DFT results

trigonal Ba35ZnO36 (#156)
functional: r2SCAN0
theoretical bandgap: 4.92 eV

Sc8InSe6S6 (C2/m)
functional: DFT-r2SCAN
bulk modulus B: 31 GPa

cubic SrZrO3, (2 1 1) surface
functional: DFT-r2SCAN
specific surface energy: 1.40 J/m2

orthorhombic Ba2BiO2(AsO4) (#36)
functional: DFT-HSE06
theoretical bandgap: 4.09 eV